Cs3MnO3 [P2_1/c]; r2SCAN+U; shear modulus 14 GPa; Young's modulus 36 GPa
CdAlSiAs3 [P2_1]; r²SCAN; volume 23.6 Å³/atom
BeIrSbSe2 [Pca2_1]; r2SCAN+rVV10; volume 18.8 Å³/atom
Y2Sc3O7 [C2/m]; r²SCAN; theoretical band gap 0.00 eV
Ti2V2C3 [Cmmm]; r²SCAN; volume 10.7 Å³/atom
Ag2GaNbO2(AsO4)2 [Pna2_1]; r2SCAN+rVV10; density 5.24 g/cm³; energy above competing phases 24 meV/atom; cohesive energy 4.79 eV/atom
CuTa3O8 [P21/c]; r2SCANh; electronic permittivity 5.60; lowest optical vibration at Γ 41 cm⁻¹; highest vibration at Γ, with the longitudinal shift 924 cm⁻¹
YSiBr5 [P2_1/m], (10-5) surface; r²SCAN; surface energy 0.02 J/m2
tetragonal GeP [I4mm]; G0W0 from r2SCAN; lifetime of electrons at 2 eV by G0W0 19.7 fs; inelastic mean free path of electrons at 2 eV by G0W0 16.4 nm; inelastic mean free path of electrons at 5 eV by G0W0 3.6 nm; lifetime of holes at 2 eV by G0W0 14.9 fs; inelastic mean free path of holes at 2 eV by G0W0 12.9 nm
Hf3CoRh2Bi3 [Pnma], (011) surface; r²SCAN; work function 3.41 eV
Zn10PbSn [I4_1/amd]; r²SCAN; energy of formation 0.08 eV/atom
Sr3CuO4F [P4/mbm]; r2SCAN+U; energy of formation -2.65 eV/atom
LiBiS2 [R-3m], (10-14) surface; r²SCAN; ionization energy 4.99 eV
Y2Al2C3 [R-3m], temperature: 600, bands: hse06, doping: 20; Boltzmann transport at a constant relaxation time (r2SCAN's bands fitted to HSE06's, with spin-orbit coupling); Seebeck coefficient with 10²⁰ holes per cm³ at 600 K from the bands alone 272 μV/K; conductivity mass with 10²⁰ holes per cm³ at 600 K 0.97 mₑ; complexity factor with 10²⁰ holes per cm³ at 600 K 3.5; peak power factor with holes at 600 K for 10 fs 56.0 μW/(cm K²); peak power factor with holes at 600 K for 10 fs along the best axis 71.4 μW/(cm K²); ratio of the best axis's peak power factor with holes at 600 K to the worst axis's at that doping 2.6
DyMg2S3 [P-3m1]; r2SCAN+rVV10; volume 18.6 Å³/atom
K4MgP14 [P1], no spin; r²SCAN; density 1.95 g/cm³; cohesive energy 3.18 eV/atom
Mg4CdSb10 [I4_1], temperature: 300; r2SCAN+rVV10; lattice thermal conductivity in its best direction at 300 K by the Boltzmann equation in r2SCAN 2.57 W/(m K); mean lattice thermal conductivity with one isotope of each element at 300 K by the Boltzmann equation in r2SCAN 2.13 W/(m K); share of the heat-carrying phonons' scattering that is by four-phonon collisions at 300 K by the Boltzmann equation in r2SCAN 11.1 %; free path beyond which half of the heat is carried at 300 K by the Boltzmann equation in r2SCAN 88.4 nm; lattice thermal conductivity along a at 300 K by the Boltzmann equation in r2SCAN 1.89 W/(m K); lattice thermal conductivity along b at 300 K by the Boltzmann equation in r2SCAN 1.89 W/(m K)
CaGa2P2 [R-3m]; HSE06+D3; theoretical least direct gap 1.67 eV; density 3.98 g/cm³; energy above competing phases -29 meV/atom; vs lab value: CaGa2P2 (hexagonal, P63/mmc): density = 3.853 g/cm³ (single crystal, 200 K, X-ray density)
NiPd3O8 [P-3m1]; HSE06; theoretical least direct gap 2.67 eV
Rb2Sn2O3 [P4_2/nnm], (001) surface; r²SCAN; surface energy 0.50 J/m2
BaPd4Sb4 [Cmcm], (011) surface; r²SCAN; surface energy 0.45 J/m2
Rb2TeSeS [Cc]; r2SCAN+rVV10; energy of formation -0.99 eV/atom
LiY2Mg2AlB12 [Pmm2], spin-orbit: if heavy; phonons alone in r2SCAN, at 300 K; phonon-limited resistivity at 300 K 12.02 μΩ cm; mean free path of electrons at 300 K in r2SCAN, with any correction for spin-orbit coupling 20.9 nm
Ga [P4_2/mnm]; r²SCAN; net moment 0.00 μB/atom